{"compound": "wurtzite MgO", "space_group": "#186", "method": "HSE", "calculated electronic band gap [eV]": 5.2, "lab value": "MgO (cubic, Fm-3m): band gap = 7.5 eV"}
{"compound": "trigonal LuGeTe₃", "space_group": "#162", "method": "HSE", "calculated electronic band gap [eV]": 1.2}
{"compound": "trigonal lithium silver bromide LiAgBr₂", "space_group": "#156", "method": "HSE", "calculated electronic band gap [eV]": 3.4}
{"compound": "zinc-blende AlP", "space_group": "F-43m", "method": "GW (G₀W₀@r2SCAN)", "calculated electronic band gap [eV]": 2.7, "lab value": "band gap = 2.45 eV (300 K)"}
{"compound": "rhombohedral rubidium lanthanum uranium telluride Rb₄LaU₃Te₈", "space_group": "#166", "method": "HSE", "calculated electronic band gap [eV]": 1.1}
{"compound": "Li2ScPuTe4", "space_group": "P2/m", "method": "HSE", "calculated electronic band gap [eV]": 1.3}
{"compound": "tetragonal Cs₂AuICl₆", "space_group": "#139", "method": "HSE", "calculated electronic band gap [eV]": 0.7}
{"compound": "AgV3O8", "space_group": "C2/m", "method": "HSE", "calculated electronic band gap [eV]": 1.2}